Calculated properties

crystal	space group	system	theory	remark	result
beta-Si3N4	P63/m	vacancy of Si, charge -3, spin 1/2, about Cs symmetry, nucleus: N with 3 Si at 1.72 to 1.78 Å, 2.83 Å from the atom with the most spin	HSE06	-	¹⁴N Fermi contact hyperfine constant 3.66 MHz; ¹⁴N anisotropic hyperfine constant b (A∥ = a + 2b) 0.82 MHz; ¹⁴N nuclear quadrupole coupling constant -2.75 MHz; quadrupole asymmetry parameter 0.04; net spin within the atom's Voronoi cell 0.013 electrons; s-projected spin magnetization within the atom's PAW sphere 0.001 electrons
wurtzite AlN	P63mc	As on Al's site, charge +1, spin 1/2, about Cs symmetry, nucleus: N with 3 Al at 1.88 to 1.91 Å and 1 As at 2.04 Å, with the most spin	HSE06	this charge is never the stable one	¹⁴N Fermi contact hyperfine constant 78.0 MHz; ¹⁴N anisotropic hyperfine constant b (A∥ = a + 2b) 13.0 MHz; ¹⁴N nuclear quadrupole coupling constant 2.22 MHz; quadrupole asymmetry parameter 0.01; net spin within the atom's Voronoi cell 0.261 electrons; s-projected spin magnetization within the atom's PAW sphere 0.028 electrons
sinoite (Si$_{2}$N$_{2}$O)	-	N on the O site next to H at an interstitial site ($\mathrm{N_{O}}$–$\mathrm{H_{i}}$), charge -1, spin 1/2, about Cs symmetry, nucleus: N with 1 H at 1.03 Å and 2 Si at 1.70 Å, part of the defect, 1.7 Å from the atom with the most spin	DD-PBE0 on HSE06 geometries	this charge is never the stable one	¹⁴N Fermi contact hyperfine constant 108 MHz; ¹⁴N anisotropic hyperfine constant b (A∥ = a + 2b) -0.46 MHz; ¹⁴N nuclear quadrupole coupling constant 2.73 MHz; net spin within the atom's Voronoi cell 0.073 electrons
BN	F-43m	interstitial N, charge +1, spin 1, about D2d symmetry, nucleus: N with 4 B at 1.52 to 1.58 Å, 2.25 Å from the atom with the most spin, mean of 8 alike	r2SCAN on HSE06 geometries	in a test radical the isotropic part was over 25% off the all-electron value	¹⁴N Fermi contact hyperfine constant 4.83 MHz; ¹⁴N anisotropic hyperfine constant b (A∥ = a + 2b) 1.43 MHz